First-principles data

formula	space group	system	functional	result
Fe2IrAl	F-43m, cubic	-	r²SCAN	Ir-projected spin moment magnitude from a calculation with spin-orbit coupling 0.39 μB; total spin mag. moment incl. SO coupling 5.54 μB per formula unit
Ac3ScP2N6	P-3m1, trigonal	-	r²SCAN	convex hull distance ΔE_hull 0.0 meV per atom; cohesive energy of the solid 5.65 eV/atom; theoretical density 7.67 g/cm^3; DFT+SOC formation energy -1.471 eV/atom
BaHfSe3	P-1, triclinic	-	r²SCAN+rVV10	effective mass of holes at 9° to the b-axis 0.30 mₑ; hole effective mass mh* at 26° from [001] 0.91 mₑ; hole effective mass at 16° from the normal to the bc plane 2.3 mₑ
Y3FeCo6Ni2	R-3m, rhombohedral	-	r²SCAN	magnetization M 0.92 μB per atom
Y2Ni3RhP4	P-4m2, tetragonal	-	r²SCAN	average atomic basin volume of yttrium from Bader analysis 14.0 Å^3; average atomic basin volume of nickel from Bader analysis 11.9 Å^3; average atomic basin volume of rhodium from Bader analysis 16.8 Å^3; average atomic basin volume of phosphorus from Bader analysis 16.4 Å^3
MnSnGeO5	C2/c	-	r²SCAN+U	convex hull distance ΔE_hull 44 meV per atom; theoretical density 5.51 g/cm^3; DFT+SOC formation energy -1.938 eV/atom
Fr2GeB4O9	C2	-	r²SCAN	enthalpy of formation -2.42 eV/atom
MgGeF4	C2, monoclinic	-	r²SCAN+rVV10	∂Eg/∂p -149 meV/GPa; calculated band gap volume deformation potential 4.14 eV; calculated volume deformation potential of the minimum direct band gap 4.14 eV; modulus of hydrostatic compression 27.7 GPa
LaV2Si2C	P4/mmm	-	r²SCAN	nearest-neighbour bond length d(V–C) 2.05 Å; distance between nearest silicon atoms 2.50 Å; nearest-neighbour bond length d(La–C) 2.79 Å
rucklidgeite (PbBi2Te4)	R-3m, rhombohedral	-	r²SCAN+rVV10	energy separation between the two highest valence bands 0.48 eV
Na2BaOsO5	Immm, orthorhombic	-	r²SCAN	conduction-band density-of-states effective mass 1.3 mₑ; conduction band effective density of states Nc at 300 K 3.6e+19 cm^-3; energy offset of the next same-spin conduction band 0.67 eV; mh* 4.9 mₑ; mh* (DOS) 6.2 mₑ; valence band effective density of states Nv at 300 K 3.8e+20 cm^-3
Ba2YAlSe5	P-1, triclinic	-	r²SCAN+rVV10	Pugh's ductility index (B/G) 1.70; longitudinal elastic wave velocity (vl) 3.70 km/s; sound velocity vT (shear mode) 2.12 km/s; average sound velocity 2.36 km/s; Debye temperature θD 228 K; minimal lattice thermal conductivity (k_min) 0.47 W/(m K)
Y6CP2Se3	C2/m	-	r²SCAN	D(EF) 0.30 per eV per atom
YAsS	Pnma	-	r²SCAN	zz component of the Y electric-field-gradient tensor in its principal axis system 1.72 ×10²¹ V/m²; electric field gradient asymmetry η at the yttrium nucleus 0.36; zz component of the As electric-field-gradient tensor in its principal axis system -29.8 ×10²¹ V/m²; electric field gradient asymmetry η at the arsenic nucleus 0.21; absolute value of eQV_zz/h at the arsenic nucleus 224 MHz; highest zero-field quadrupole resonance frequency of the As nuclei 113 MHz
TbRuAsO	P4/nmm, tetragonal	-	r²SCAN	bulk modulus 116 GPa
NaVH3BP2O10	C2/c, monoclinic	-	r²SCAN+U	average atomic basin volume of sodium from Bader analysis 8.7 Å^3; average atomic basin volume of vanadium from Bader analysis 7.9 Å^3; average atomic basin volume of hydrogen from Bader analysis 1.7 Å^3; average atomic basin volume of boron from Bader analysis 1.1 Å^3; average atomic basin volume of phosphorus from Bader analysis 2.8 Å^3; average atomic basin volume of oxygen from Bader analysis 14.8 Å^3
LaCrIrO6	P-31c, trigonal	-	r²SCAN	average chromium spin moment with its induced spin polarisation included 2.32 μB; average iridium spin moment with its induced spin polarisation included 2.27 μB
CsAgMn2I8	R-3, rhombohedral	-	r²SCAN+U+rVV10	Cs 5p PDOS per atom integrated over occupied states 6.0; occupied Cs 5p band centre relative to EF -7.67 eV; Ag 4d PDOS per atom integrated over occupied states 9.7; occupied Ag 4d band centre relative to EF -3.75 eV; Mn 3d PDOS per atom integrated over occupied states 5.3; occupied Mn 3d band centre relative to EF -3.84 eV
Ni3RhSe6	R3, rhombohedral	-	r²SCAN	volume 17.9 Å3/atom
Ba2Ag	C2/m, monoclinic	-	r²SCAN	enthalpy of formation -0.17 eV/atom
NaAg2BiO4	P4/nmm, tetragonal	-	r²SCAN	real dielectric function ε1(633 nm) 3.1; ε2 at 633 nm 2.9
PrRu2B2	Fddd, orthorhombic	-	r²SCAN	zz component of the Ru electric-field-gradient tensor in its principal axis system 12.2 ×10²¹ V/m²; electric field gradient asymmetry η at the ruthenium nucleus 0.56; absolute value of eQV_zz/h at the ruthenium nucleus 136 MHz; highest zero-field quadrupole resonance frequency of the Ru nuclei 38.7 MHz; zz component of the B electric-field-gradient tensor in its principal axis system -1.10 ×10²¹ V/m²; electric field gradient asymmetry η at the boron nucleus 0.73
LiGdNiPb	F-43m, cubic	-	r²SCAN	calculated bandgap energy 0.43 eV
Y2Ni4Ga3Al	P-4m2	-	r²SCAN	mean atoms-in-molecules (AIM) charge on Y 1.75 e; mean atoms-in-molecules (AIM) charge on Ni -1.03 e; mean atoms-in-molecules (AIM) charge on Ga -0.27 e; mean atoms-in-molecules (AIM) charge on Al 1.41 e
CeGdCl3	C2/m, monoclinic	-	r²SCAN+U	calculated bandgap energy 0.56 eV
CdZnO2	Cm, monoclinic	-	r²SCAN	mean atoms-in-molecules (AIM) charge on Cd 1.24 e; mean atoms-in-molecules (AIM) charge on Zn 1.26 e; mean atoms-in-molecules (AIM) charge on O -1.25 e
Tl2Sr3I8	C2/m, monoclinic	-	r²SCAN shifted to the HSE06 gap + SOC	refractive index at 589 nm nearly normal to the ab plane 2.01; index of refraction along b at a wavelength of 589 nm 2.02; refractive index at 589 nm in a direction 5° from the a axis 2.07
EuRhTeO6	P-31c, trigonal	europium-151 Mössbauer spectra	r²SCAN	Eu Mössbauer isomer shift with respect to EuF3 -2.1 mm/s
Mg5NiAu4	P4/mmm, tetragonal	-	r²SCAN	volume 16.8 Å3/atom
Nb6MoRu3	P21/m, monoclinic	-	r²SCAN	plasma frequency 3.68 eV; Fermi-surface rms average of vF 4.63 ×10⁵ m/s; product of electrical resistivity ρ and carrier mean free path λ 18.2 ×10⁻¹⁶ Ω m²; minimum plasma frequency 3.39 eV; Drude plasma energy (maximum over directions) 3.93 eV; best-axis ρλ 15.5 ×10⁻¹⁶ Ω m²
NiSi3P4	I-42m, tetragonal	-	r²SCAN	conduction-band density-of-states effective mass 1.3 mₑ; conduction band effective density of states Nc at 300 K 3.6e+19 cm^-3; gap to the next-higher conduction band 0.06 eV; mh* 0.36 mₑ; mh* (DOS) 0.99 mₑ; valence band effective density of states Nv at 300 K 2.5e+19 cm^-3
Ni3Ge2	Pnma	-	r²SCAN	ε2 at 3 eV excluding the intraband (Drude) term 9.7; ε2 at 5 eV excluding the intraband (Drude) term 12